Simulation summary

Task: estimate the MACE-MPA-0 (machine-learned potential) result for BaSrCo4C4 in I422.
Answer: atomic volume 16.8 A^3/atom

Task: estimate the DFT (PBEsol) result for SmCo3B2 in P6/mmm (-3.6% uniaxial strain along [0001]).
Answer: mean strain normal to the load axis 1.651 %

Q: What does DFT (PBEsol) give for full-Heusler ZrCo2Ga (+1% biaxial strain parallel to (001))?
A: The total magnetic moment per atom is 0.25 μ_B/atom.

Task: estimate the SevenNet-0 (machine-learned potential) result for TaMo8 in I4/mmm.
Answer: atomic volume 16.2 A^3/atom